## amorphous InGaZnO4 (cooled at 3 K/ps), O atom (bonded to 2 In and 1 Zn; 3.20 Å from the defect) at an O vacancy (charge 0; the missing O was bonded to 1 In and 2 Ga; nearest metals Ga at 1.7 Å, In at 1.9 Å, Ga at 2.4 Å, In at 3.3 Å and Ga at 3.4 Å)
r²SCAN results
remark: not checked against measurements; a learned potential made the glass; with the core hole its sign may differ
ΔEB(O 1s, initial state) with respect to the pristine-film O average: -0.46 eV
initial-state oxygen 1s core-electron binding energy minus that of the same atom without the defect: 0.11 eV